1. HfZrO$_4$ (No. 7), vacancy–W defect pair (V$_\text{Zr}$–W$_\text{Hf}$), polar orthorhombic phase, Hf and Zr in alternate (001) planes, charge -1, spin 1/2, about C1 symmetry, nucleus: W with 7 O at 1.82 to 2.38 Å, part of the defect, 4.86 Å from the atom with the most spin: r2SCAN on HSE06 geometries (remark: transition-metal guests' couplings missed their lab check; this charge is never the stable one; the isotropic part lacks core polarization; in a test radical the isotropic part was over 25% off the all-electron value) ¹⁸³W anisotropic HFCC (A∥ − A$_{iso}$)/2 0.03 MHz
2. InGaZnO$_4$ (No. 10), vacancy–W defect pair (V$_\text{In}$–W$_\text{In}$), Ga and Zn ordered in rows, charge -1, spin 1/2, on the In site with 6 O at a mean 2.19 Å and the In site with 6 O at a mean 2.19 Å, about C1 symmetry, nucleus: W with 6 O at 1.81 to 2.16 Å, part of the defect and with the most spin: HSE06 (remark: transition-metal guests' couplings missed their lab check; sensitive to the k-mesh; the orbital term is left out, and may be large; the isotropic part lacks core polarization; in a test radical the isotropic part was over 25% off the all-electron value) ¹⁸³W anisotropic HFCC (A∥ − A$_{iso}$)/2 -34.7 MHz
3. monoclinic HfO$_2$ (No. 14), W–La defect pair (W$_\text{Hf}$–La$_\text{Hf}$), charge -1, spin 1, about C1 symmetry, nucleus: W with 7 O at 1.97 to 2.21 Å, part of the defect and with the most spin: HSE06 (remark: transition-metal guests' couplings missed their lab check; the orbital term is left out, and may be large; the isotropic part lacks core polarization; in a test radical the isotropic part was over 25% off the all-electron value) ¹⁸³W anisotropic HFCC (A∥ − A$_{iso}$)/2 -9.82 MHz